First-principles data

Crystal, Space group, Theory, Result
RePt, P4/mmm, r²SCAN, density 21.40 g/cm³; cohesive energy 6.58 eV/atom; states at Fermi level 0.987 per eV per atom
rhombohedral AlBe2AgS4, "R3m, no. 160", r²SCAN, density 3.54 g/cm³; cohesive energy 4.23 eV/atom
orthorhombic BiSrRb, "Pnma, no. 62", r²SCAN+rVV10, density 4.90 g/cm³; energy above competing phases -49 meV/atom; cohesive energy 2.66 eV/atom
Cs4PtAu3, P-3m1, r²SCAN+rVV10, density 7.29 g/cm³; energy above competing phases 16 meV/atom; cohesive energy 2.86 eV/atom; states at Fermi level 0.40 per eV per atom
hexagonal Al3WB8, "P6/mmm, no. 191", r²SCAN, density 5.74 g/cm³; energy above competing phases 123 meV/atom; states at Fermi level 0.27 per eV per atom
Na2Au, Fddd, r²SCAN, density 5.47 g/cm³; energy above competing phases -8 meV/atom; cohesive energy 2.14 eV/atom; states at Fermi level 0.31 per eV per atom
tetragonal strontium tetrafluoroborate, "I4/m, no. 87", r²SCAN+rVV10, density 2.56 g/cm³; energy above competing phases 22 meV/atom; cohesive energy 5.45 eV/atom
orthorhombic CaTe2Br, "Cmcm, no. 63", LDA, density 5.60 g/cm³; states at Fermi level 0.17 per eV per atom
cubic SnAlNb6, "Pm-3, no. 200", r²SCAN, density 8.10 g/cm³; cohesive energy 5.90 eV/atom; states at Fermi level 1.299 per eV per atom
tetragonal Al3CaLiN4, "I4_1/a, no. 88", r²SCAN, density 3.07 g/cm³; energy above competing phases 11 meV/atom; cohesive energy 5.13 eV/atom
monoclinic CdY4Cl12, "C2/m, no. 12", r²SCAN+rVV10, density 2.73 g/cm³; energy above competing phases 85 meV/atom; cohesive energy 4.48 eV/atom
Cu4UO5, I4/m, r²SCAN+U, density 8.72 g/cm³; energy above competing phases 237 meV/atom; states at Fermi level 0.12 per eV per atom